Task: estimate the r2SCAN+rVV10//rev-vdW-DF2 result for Mo(acac)3(ads) → Mo(CH3C(O)CC(CH3)O)(acac)2(ads) + H(ads) on CH3-precovered Mo(110) (4.6 CH3/nm²) (1.75 nm² cell, acac: acetylacetonate) (remark: the same calculation in rev-vdW-DF2 missed its lab check on clean surfaces' barriers; any barrier to entering the layer is left out).
Answer: transition-state energy referenced to the vapour-phase reactant -2.91 eV